First-principles data

1. amorphous ternary oxide containing indium and zinc in a mole ratio of 2 to 1, O atom (bonded to 3 In and 1 Zn; 1.74 Å from the defect) at two interstitial H from a split H2 (charge 0; as one H on metal and a hydroxyl; the metals nearest to either H are Zn at 1.6 Å, Zn at 1.7 Å, In at 2.6 Å, Zn at 2.6 Å and In at 2.6 Å): HSE06 on r2SCAN geometries (remark: such values missed their lab check; a learned potential made the glass) C_Q(¹⁷O) 3.09 MHz
2. amorphous ternary oxide containing indium and zinc in a mole ratio of 5 to 1, O atom (bonded to 3 In; to 4 In without the defect; 2.83 Å from the defect) at an O vacancy with one H 2.8 Å away (charge -1; as H on metal; the missing O was bonded to 2 In and 1 Zn; the metals nearest to the vacant site are In at 1.8 Å, Zn at 1.9 Å, In at 2.5 Å, Zn at 2.7 Å and In at 3.6 Å): r²SCAN (remark: such values missed their lab check; a learned potential made the glass; it may ionize in a larger cell; metals trap two of the electrons, and in HSE06 such forms are almost never as stable as charge +1) C_Q(¹⁷O) 3.45 MHz, η (EFG) 0.60
3. In-Ga-Zn oxide (amorphous, 1:4:1 metal atomic ratio), O atom (bonded to 3 Ga; 2.10 Å from the defect) at an O vacancy holding one H (charge -1; as H on metal; the missing O was bonded to 3 Ga; nearest metals Ga at 1.7 Å, Ga at 1.7 Å, Ga at 1.7 Å, Ga at 3.5 Å and Ga at 3.7 Å): r²SCAN (remark: such values missed their lab check; a learned potential made the glass; metals trap two of the electrons, and in HSE06 such forms are almost never as stable as charge +1) C_Q(¹⁷O) 6.26 MHz, η (EFG) 0.47
4. amorphous ternary oxide containing gallium and zinc in a mole ratio of 2 to 1, O atom (bonded to 2 Ga and 1 Zn at 1.84 to 2.04 Å), quenched structure 4, no defects: LAK on r2SCAN geometries (remark: such values missed their lab check; a learned potential made the glass) C_Q(¹⁷O) 4.73 MHz
5. amorphous ternary oxide containing indium and gallium in a mole ratio of 1 to 5, O atom (bonded to 1 In and 2 Ga at 1.82 to 2.15 Å), quenched structure 4, no defects: LAK on r2SCAN geometries (remark: such values missed their lab check; a learned potential made the glass) C_Q(¹⁷O) 5.62 MHz
6. amorphous In-Ga-Zn oxide (In:Ga:Zn = 3:1:1), O atom (bonded to 3 In at 2.03 to 2.13 Å), defect-free, quenched sample 7: r2SCAN with semicore states (remark: such values missed their lab check; a learned potential made the glass) C_Q(¹⁷O) 4.68 MHz
7. non-crystalline In2O3, O atom (bonded to 4 In; 3.50 Å from the defect) at interstitial H (charge +1; as a hydroxyl; nearest metals In at 2.7 Å, In at 2.7 Å, In at 2.7 Å, In at 3.2 Å and In at 3.8 Å): HSE06 on r2SCAN geometries (remark: such values missed their lab check; a learned potential made the glass; the structure isn't a minimum in HSE06) C_Q(¹⁷O) 2.46 MHz
8. In-Ga-Zn oxide (amorphous, 4:1:1 metal atomic ratio), O atom (bonded to 4 In; to 3 In without the defect; 3.91 Å from the defect) at an O vacancy (charge +2; the missing O was bonded to 3 In and 1 Ga; nearest metals Ga at 2.3 Å, In at 2.6 Å, In at 2.6 Å, In at 2.6 Å and Zn at 2.7 Å): LAK on r2SCAN geometries (remark: such values missed their lab check; a learned potential made the glass; the sign means little, as η is near 1) C_Q(¹⁷O) -2.79 MHz
9. amorphous In-Ga-Zn oxide (In:Ga:Zn = 2:1:3), O atom (bonded to 2 In and 2 Zn at 1.88 to 2.22 Å), defect-free, quenched sample 3: LAK on r2SCAN geometries (remark: such values missed their lab check; a learned potential made the glass) C_Q(¹⁷O) 3.05 MHz
10. amorphous In-Ga-Zn oxide (In:Ga:Zn = 3:2:1), O atom (bonded to 3 In; 3.03 Å from the defect) at an O vacancy (charge 0; the missing O was bonded to 2 In, 1 Ga and 1 Zn; nearest metals In at 1.7 Å, Ga at 1.8 Å, Zn at 2.2 Å, In at 2.4 Å and In at 3.4 Å): r²SCAN (remark: such values missed their lab check; a learned potential made the glass) C_Q(¹⁷O) 4.99 MHz, η (EFG) 0.22
11. In-Ga-Zn oxide (amorphous, 1:3:2 metal atomic ratio), O atom (bonded to 3 Ga; 2.18 Å from the defect) at interstitial H (charge -1; as a hydroxyl; nearest metals Ga at 2.4 Å, Zn at 2.4 Å, In at 2.7 Å, Ga at 3.0 Å and Ga at 3.0 Å): LAK on r2SCAN geometries (remark: such values missed their lab check; a learned potential made the glass; metals trap two of the electrons, and in HSE06 such forms are almost never as stable as charge +1) C_Q(¹⁷O) 4.64 MHz
12. amorphous ternary oxide containing indium and gallium in a mole ratio of 1 to 1, O atom (bonded to 3 Ga; 3.10 Å from the defect) at interstitial H (charge +1; as a hydroxyl; nearest metals Ga at 2.3 Å, Ga at 2.5 Å, In at 2.7 Å, In at 2.8 Å and Ga at 3.3 Å): r²SCAN (remark: such values missed their lab check; a learned potential made the glass; includes a lasting rearrangement of the glass) C_Q(¹⁷O) 5.13 MHz, η (EFG) 0.58
13. In-Ga-Zn oxide (amorphous, 2:1:2 metal atomic ratio), O atom (bonded to 1 In, 1 Ga and 2 Zn at 1.95 to 2.18 Å), quenched structure 7, no defects: LAK on r2SCAN geometries (remark: such values missed their lab check; a learned potential made the glass) C_Q(¹⁷O) 2.22 MHz
14. In-Ga-Zn oxide (amorphous, 1:2:1 metal atomic ratio), O atom (bonded to 3 Ga; 3.35 Å from the defect) at interstitial H (charge -1; as H on metal; nearest metals Zn at 1.6 Å, Ga at 1.8 Å, Ga at 2.6 Å, Ga at 3.2 Å and In at 3.2 Å): HSE06 on r2SCAN geometries (remark: such values missed their lab check; a learned potential made the glass; usually not the lowest form at this charge; includes a lasting rearrangement of the glass) C_Q(¹⁷O) 4.85 MHz
15. amorphous Ga-Zn oxide (Ga:Zn = 1:1), O atom (bonded to 2 Ga and 1 Zn; 3.87 Å from the defect) at an O vacancy holding one H (charge -1; as H on metal; the missing O was bonded to 2 Ga and 2 Zn; nearest metals Ga at 1.1 Å, Ga at 1.7 Å, Zn at 2.3 Å, Zn at 2.4 Å and Zn at 3.5 Å): HSE06 on r2SCAN geometries (remark: such values missed their lab check; a learned potential made the glass; metals trap two of the electrons) C_Q(¹⁷O) 5.42 MHz
16. non-crystalline InGaZnO4, O atom (bonded to 1 In, 1 Ga and 1 Zn; 3.07 Å from the defect) at an O vacancy with one H 2.2 Å away (charge -1; as H on metal; the missing O was bonded to 1 Ga and 2 Zn; the metals nearest to the vacant site are Zn at 1.6 Å, Ga at 1.7 Å, Zn at 1.7 Å, Zn at 2.7 Å and Zn at 3.3 Å): LAK on r2SCAN geometries (remark: such values missed their lab check; a learned potential made the glass; it may ionize in a larger cell; metals trap two of the electrons, and in HSE06 such forms are almost never as stable as charge +1) C_Q(¹⁷O) 4.83 MHz
17. amorphous ternary oxide containing gallium and zinc in a mole ratio of 1 to 5, O atom (bonded to 4 Zn at 1.95 to 2.02 Å) (the higher in coupling of 2 such), quenched structure 3, no defects: r2SCAN with semicore states (remark: such values missed their lab check; a learned potential made the glass) C_Q(¹⁷O) 2.14 MHz
18. amorphous ternary oxide containing gallium and zinc in a mole ratio of 1 to 2, O atom (bonded to 1 Ga and 3 Zn; 3.89 Å from the defect) at an O vacancy (charge 0; the missing O was bonded to 2 Ga and 1 Zn; nearest metals Zn at 1.5 Å, Ga at 1.9 Å, Ga at 2.4 Å, Zn at 3.2 Å and Zn at 3.4 Å): r²SCAN (remark: such values missed their lab check; a learned potential made the glass; the sign means little, as η is near 1) C_Q(¹⁷O) -1.98 MHz, η (EFG) 0.91
19. amorphous ternary oxide containing indium and zinc in a mole ratio of 1 to 2, O atom (bonded to 1 In and 3 Zn; 2.79 Å from the defect) at an O vacancy with one H 2.9 Å away (charge -1; as H on metal; the missing O was bonded to 4 Zn; the metals nearest to the vacant site are Zn at 1.5 Å, Zn at 1.6 Å, Zn at 1.8 Å, Zn at 2.3 Å and Zn at 3.2 Å): r²SCAN (remark: such values missed their lab check; a learned potential made the glass; it may ionize in a larger cell; metals trap two of the electrons, and in HSE06 such forms are almost never as stable as charge +1) C_Q(¹⁷O) 1.62 MHz, η (EFG) 0.51
20. amorphous In-Ga oxide (In:Ga = 1:2), O atom (bonded to 1 In and 2 Ga; 3.59 Å from the defect) at an O vacancy (charge 0; the missing O was bonded to 2 In and 1 Ga; nearest metals In at 1.6 Å, Ga at 1.8 Å, In at 2.7 Å, Ga at 3.0 Å and Ga at 3.3 Å): HSE06 on r2SCAN geometries (remark: such values missed their lab check; a learned potential made the glass) C_Q(¹⁷O) -3.51 MHz
21. amorphous Ga-Zn oxide (Ga:Zn = 5:1), O atom (bonded to 3 Ga at 1.86 to 1.97 Å), defect-free, quenched sample 3: LAK on r2SCAN geometries (remark: such values missed their lab check; a learned potential made the glass) C_Q(¹⁷O) 4.86 MHz
22. amorphous ternary oxide containing indium and gallium in a mole ratio of 2 to 1, O atom (bonded to 2 In and 2 Ga at 1.95 to 2.32 Å), quenched structure 7, no defects: LAK on r2SCAN geometries (remark: such values missed their lab check; a learned potential made the glass) C_Q(¹⁷O) 2.91 MHz
23. In-Ga-Zn oxide (amorphous, 3:1:2 metal atomic ratio), O atom (bonded to 3 In and 1 Ga; 3.20 Å from the defect) at an O vacancy with one H 2.8 Å away (charge -1; as H on metal; the missing O was bonded to 2 In, 1 Ga and 1 Zn; the metals nearest to the vacant site are In at 1.5 Å, In at 2.1 Å, Zn at 2.2 Å, Ga at 2.2 Å and Ga at 3.4 Å): r²SCAN (remark: such values missed their lab check; a learned potential made the glass; metals trap two of the electrons, and in HSE06 such forms are almost never as stable as charge +1) C_Q(¹⁷O) -2.81 MHz, η (EFG) 0.45
24. amorphous In-Ga oxide (In:Ga = 3:1), O atom (bonded to 3 In and 1 Ga at 1.85 to 2.26 Å), defect-free, quenched sample 8: r2SCAN with semicore states (remark: such values missed their lab check; a learned potential made the glass) C_Q(¹⁷O) -2.99 MHz
25. amorphous ternary oxide containing indium and zinc in a mole ratio of 1 to 5, O atom (bonded to 1 In and 3 Zn; 3.71 Å from the defect) at interstitial H (charge +1; as a hydroxyl; nearest metals Zn at 2.2 Å, Zn at 2.4 Å, Zn at 2.4 Å, Zn at 2.7 Å and In at 2.7 Å): HSE06 on r2SCAN geometries (remark: such values missed their lab check; a learned potential made the glass; includes a lasting rearrangement of the glass) C_Q(¹⁷O) 2.61 MHz
26. non-crystalline Ga2O3, O atom (bonded to 3 Ga; 3.04 Å from the defect) at interstitial H (charge +1; as a hydroxyl; nearest metals Ga at 2.3 Å, Ga at 2.4 Å, Ga at 2.7 Å, Ga at 2.7 Å and Ga at 3.0 Å): LAK on r2SCAN geometries (remark: such values missed their lab check; a learned potential made the glass) C_Q(¹⁷O) 2.97 MHz